Simulation summary

[PBEsol] CoCdF₄ (Cmmm, No. 65), collinear AFM, moments changing sign from one (001) plane to the next: density = 5.154 g/cm³, mean nearest-neighbour distance = 2.051 Å
[PBE] GeNi₂O₄ (I4̄2m, No. 121): density = 4.578 g/cm³, mean nearest-neighbour distance = 1.836 Å, cell length a = 4.872 Å, c-axis length = 7.762 Å, ⟨d⟩ from the Ni site to its 4 NNs = 1.959 Å
[PBEsol] AlBiN₂ (P4/mmm, No. 123): density = 8.263 g/cm³, mean nearest-neighbour distance = 2.354 Å, cell length a = 3.357 Å, c-axis length = 4.708 Å, ⟨d⟩ from the Bi site to its 6 NNs = 2.367 Å
[LDA] WZ indium monoarsenide: density = 5.772 g/cm³, mean nearest-neighbour distance = 2.606 Å, cell length a = 4.248 Å, c-axis length = 6.986 Å, ⟨d⟩ from the As site to its 4 NNs = 2.608 Å [experiment: a = 4.274 Å (wurtzite); InAs (F-43m): density 5.66 g/cm³ (given as specific gravity)]